Calculated properties

TASK predicts that V_O–S complex near the a-Al2O3/a-InGaZn4O7 interface (0.1 Å from interface 1 on the amorphous Al2O3 side) (remark: one site in one model; one charge is only metastable; the glass itself may hold the carrier; the defect moves or rebonds away from this site; its depth differs with its charge; the same calculation in HSE06 missed its lab check) has a +6/+4 trap level above the valence band edge of amorphous InGaZn4O7 of 0.00 eV and a +6/+2 trap level above the valence band edge of amorphous InGaZn4O7 of -0.17 eV. PBEsol + non-self-consistent spin-orbit coupling on rescaled r2SCAN geometries predicts that an unsupported 0.65-nm-thick nanosheet with (11-20) faces, made of MoP (molybdenum monophosphide) in P-6m2 (4 atomic planes, ordered array of 5.6 F adatoms per nm² on the upper surface) has a Fermi-level DOS normalized per conductor atom of 0.688 states/(eV atom). r2SCAN+rVV10 predicts that single Pb atom on freestanding 1T-HfS2 monolayer with two S vacancies at nearest sites on opposite faces (adsorption geometry, 46-atom sheet under periodic boundary conditions) (remark: the spin state depends on the k-mesh) has a highest occupied level relative to vacuum on the atom side of -4.77 eV and an E_LUMO vs. vacuum level on the side with the atom of -4.67 eV. HISS predicts that an O vacancy with added 2 F near the interface of SiO2 on the polar faces of 4H-SiC (0.7 Å deep in amorphous SiO2 measured from interface 2, SiO2 on the (000-1) C face of 4H-SiC) (remark: one site in one model; not checked against measurements) has an energy released on binding 2 free F atoms at constant charge 0 of 8.72 eV, a binding energy (positive if bound) relative to 2 free F atoms (Fermi level at the VBM of 4H-SiC) of 8.72 eV and a binding energy (positive if bound) relative to 2 free F atoms (Fermi level at mid-gap of 4H-SiC) of 8.72 eV. HSE06 ΔSCF on r2SCAN geometries predicts that a defect pair of B on the N site and a substitutional Be impurity at the B site in hexagonal boron nitride (at the measured lattice, charge +3, atom: B with 3 N at 1.50 to 1.54 Å and 1 Be at 2.00 Å, part of the defect) (remark: such values missed their lab check, which had only other elements) has a B 1s binding energy shift with respect to the pristine bulk of 4.92 eV. optB88-vdW on rev-vdW-DF2 geometries gives an ordered monolayer of the thiol C11H22S (R-SH → RS* + ½ H2, R = undec-10-enyl) on bare Ni(111) (5.5 molecules per nm², 2 per cell) (remark: not checked against measurements; noisy by about 0.05 eV) a bare-surface work function Φ0 of 5.39 eV. r2SCAN with semicore states predicts that an O atom (bonded to 2 In and 1 Zn at 1.86 to 2.15 Å) in amorphous In-Ga-Zn oxide (In:Ga:Zn = 4:1:1) (defect-free, quenched sample 6) (remark: such values missed their lab check; a learned potential made the glass) has an oxygen-17 quadrupolar coupling C_Q of 4.56 MHz. optB88-vdW//rev-vdW-DF2 predicts that CH3 on CO/Mo(321) at a precoverage of 9.0 CO/nm² (slab cell with a surface area of 1.11 nm²) (remark: the same calculation in rev-vdW-DF2 missed its lab check on clean surfaces; the layer has a lower arrangement that the search missed; the search may have missed a lower arrangement of the layer) has an energy of adsorption (negative = exothermic) of -2.22 eV. PBEsol predicts that polar Pca2₁ Hf0.25Zr0.75O2 containing Gd on 6.25% of cation sites together with compensating O-site vacancies on 1.56% of O sites (no applied stress, one SQS realization with cell contents Zr23Hf7Gd2O63) (remark: not checked against measurements) has a lattice constant a of 5.266 angstrom, a b lattice parameter of 5.061 angstrom and a c of 5.095 angstrom. r2SCAN predicts that an ordered alloy with aluminum at a site fraction x = 1/8 on the gallium sublattice of GaN (gallium mononitride) in P6_3mc (wurtzite, charge-neutral Ga7AlN8 supercell, space group P3m1, uniaxial tension along [0001], other stress components relaxed) (remark: not checked against measurements; earlier instabilities weren't tested) has a theoretical tensile strength, taken at the first true-stress peak of 35.4 GPa, an engineering strain at the peak of the tensile stress–strain curve of 13.4 % and a Δσ_ideal/σ_ideal(pure host) of 2.4 %. PBEsol ΔSCF on r2SCAN+rVV10 geometries predicts that a surface In atom (bonded to 3 As, and to F of the adsorbate; 0.5 Å below the adsorbate-free surface's top heavy atom) beside reacted SF6 (split into F3S (with no bond to the surface), F (on In), F (on As) and F (on Ga)) on clean In0.5Ga0.5As(110) slab (θ = 0.69 nm⁻²) (remark: its lab check passed, but had no case like this; the alloy is an ordered stand-in; other products may be lower) has a ΔEB(In 3d5/2) relative to the substrate line of 0.29 eV. harmonic transition-state theory on r2SCAN+rVV10//rev-vdW-DF2 gives cyclo[CH2CH2CH2CH2CH2CH2]* → cyclo[CH2CH2CH2CH2CH2CH]* + H* on the Mo/Si-terminated tetragonal MoSi2(110) surface (remark: the same calculation in rev-vdW-DF2 missed its lab check on barriers) a log₁₀ of the forward rate constant kf (s⁻¹) at 200 °C of 1.8, a log₁₀ of the forward rate constant kf (s⁻¹) at 300 °C of 3.7, a log₁₀ of the forward rate constant kf (s⁻¹) at 400 °C of 5.0, a log10(k_rev/s⁻¹) at 300 °C, per site at unit coverages of 7.3 and a common logarithm of the reaction probability per molecule striking the surface from the gas at 300 °C of -6.0.